First-principles data

Crystal & Symmetry & Functional & Result \\
\hline
Y2ZrNi2 & Immm & r2SCAN & Y 4d partial density of states at the Fermi level per eV per Y atom 1.00; Zr 4d partial density of states at the Fermi level per eV per Zr atom 1.04; Ni 3d partial density of states at the Fermi level per eV per Ni atom 0.38 \\
Sc3Co & Cmcm & r2SCAN & Sc 3d partial density of states at the Fermi level per eV per Sc atom 0.67; Co 3d partial density of states at the Fermi level per eV per Co atom 0.23 \\